DFT results

YPd2Cd in Fm-3m | r²SCAN | net magnetic moment μ: 0.0 μB per atom